Simulation summary

## tetragonal CuAu2InTe4 in I-42m
HSE06 results
calculated band gap: 0.00 eV

## monoclinic Mn2NbV3O12 in C2/m
HSE06 results
calculated band gap: 2.14 eV